Cd2HgS2Se [P3m1] / PBE / density 5.691 g/cm³ / mean distance to the nearest neighbour 2.593 Å / lattice constant a 4.278 Å / lattice constant c 10.47 Å / mean distance from the Hg site to its 4 nearest neighbours 2.633 Å
As1 Ni1 O3 [R-3c, no. 167] / PBEsol (remark: not the ground state) / density of states within about 0.2 eV of the Fermi level 0.369 states/eV per atom / spin polarisation near the Fermi level -39.81 % / largest spin moment on one atom 1.207 μB
MgZnTe2 [P3m1], +4.5% biaxial strain in the (11-20) plane, other dimensions held / PBEsol / lowest optical phonon at the zone centre (negative if imaginary) 40.78 cm⁻¹
Al1 B1 N1 P1 [P-6m2, no. 187], under biaxial strain of +0.75% in the (0001) plane / PBE+D3(BJ) / calculated smallest direct gap 0.886 eV